DFT results

Task: estimate the DFT-PBEsol result for Ag₂Mn₂AsSb (P4mm, #99) (at the lattice parameters of Cu₂Mn₂AsSb).
Answer: density of states within about 0.2 eV of the Fermi energy 0.388 states/eV per atom, spin polarization near E_F 7.08 % and maximum spin magnetic moment on a single atom 3.144 μB

Q: What does DFT (r2SCAN) give for NaCd (Pmmn, #59) (+2.4% axial strain along [100] at fixed cross-section)?
A: The density of states within about 0.2 eV of the Fermi energy is 0.380 states/eV per atom.

Task: estimate the PET-OMat-S (machine-learned potential) result for TaCrP₈ (C2, #5).
Answer: bulk modulus K 115 GPa

Q: What does DFT-PBE give for CdZn₅O₆ (Cm, #8) (-1.5% (010) biaxial strain)?
A: The longest O bond length in the first coordination shell is 2.191 angstrom and the lattice strain Δd/d_0 of the (010) planes is 1.720 %.

Q: What does DFT (r2SCAN) give for Ag₂InGaO₄ (C2/m, #12)?
A: The calculated band gap is 0.85 eV.

Task: estimate the DFT-PBE result for Mg₅Se₂Te₃ (Cm, #8).
Answer: directional harmonic mean hole mass ⟨1/m_h*⟩⁻¹ 0.704 mₑ

Task: estimate the rigid-ion Morse (force field) result for Ba₃ZrSn₂O₉ (P4/mmm, #123) (-0.5% uniaxial deformation along [001]).
Answer: V/N 14.3 Å^3/atom

Q: What does hybrid DFT (HSE06) give for half-Heusler TaFeSb (F-43m) (-1% biaxial strain in the (001) plane) (remark: doubtful: the differences between the cells may be largely numerical noise or rounding)?
A: The calculated minimum vertical band gap is 2.453 eV.